Simulation summary

According to HSE06, an Ag-for-Al substitution in corundum (Al2O3) (charge -1, spin 1/2, about C1 symmetry, nucleus: Ag with 6 O at 2.02 to 2.31 Å, part of the defect and with the most spin) (remark: transition-metal guests' couplings missed their lab check; the orbital term is left out, and may be large) has a principal ¹⁰⁷Ag hyperfine value (smallest in size) of 22.2 MHz, a principal ¹⁰⁷Ag hyperfine value (middle in size) of 115 MHz, a principal ¹⁰⁷Ag hyperfine value (largest in size) of 148 MHz and a core-polarization part of the isotropic ¹⁰⁷Ag hyperfine coupling of 21.5 MHz.